Simulation summary

We ran TASK on O vacancy in the vicinity of the a-InGaZnO4/a-SiO2 interface (model no. 2) (layer: amorphous InGaZnO4, distance from interface 1: 2.3 Å, bonded atoms: 1 Ga + 1 In + 1 Zn) (remark: one site in one model; one charge is only metastable; the defect moves or rebonds away from this site; not converged with the cell's size; an unsure charge correction; a lower structure may be missing; the same calculation in HSE06 missed its lab check) and found that its transition level above valence band of amorphous InGaZnO4 (+2/+1) is 3.94 eV.
When an O vacancy with added 2 H near the interface of amorphous Al2O3 on amorphous InGaZnO4 (1.4 Å into the amorphous Al2O3 from interface 2) is calculated with r2SCAN meta-GGA (remark: one site in one model; one charge is only metastable; the same calculation in HSE06 missed its lab check), the transition level above valence band of amorphous InGaZnO4 (+2/0) is 2.84 eV.